Calculated properties

Formula; Symmetry; Method; Volume [Å³/atom]
CoSeS; No. 156; rVV10; 17
BeZn4Te5; No. 8; r2SCAN meta-GGA; 27
SrNiGa3; No. 107; PET-OMat-S (machine-learned potential); 20
Mg8Au3Sn2; No. 65; r2SCAN meta-GGA; 22
InGeS3; No. 162; r²SCAN+D3(BJ)-ATM; 23
MgAgCl3; No. 148; r²SCAN+D3(BJ); 22
Hf2NbTe6; No. 12; r²SCAN+D3(BJ); 30
Sr6LiMgIn4; No. 12; HSE06 hybrid DFT; 35
Fe3PdNi6; No. 11; DFT (PBEsol); 11
LaZnAl; No. 62; r2SCAN meta-GGA; 23
HfZrAl; No. 194; r2SCAN meta-GGA; 20
Sr2Ga2Al; C2/m; DFT (PBEsol); 26
RbNbI2Cl4; No. 2; DFT (PBEsol); 33
RbKAgP; No. 11; HSE06 hybrid DFT; 30
HfZrAsP; No. 164; DFT (PBEsol); 19
Sc2PdPt3Zn3; No. 8; DFT (PBEsol); 15
Ta3Al2; No. 127; MACE-MPA-0 (machine-learned potential); 17
Ru3RhCo3; No. 160; PET-OMat-S (machine-learned potential); 13
Sc8Se; No. 189; r2SCAN meta-GGA; 23
V10Mo; No. 12; PET-MAD-S 1.6 (machine-learned potential); 14
Ba2ZnHg3Al2Ge2; No. 5; DFT (PBEsol); 24
HgZn4S4Te; Cm; PET-OMat-S+D3(BJ) (machine-learned potential); 22
Pd3PtSi8; No. 12; MACE-MPA-0 (machine-learned potential); 16
MgCdZnSe2S; C2; DFT (PBEsol); 24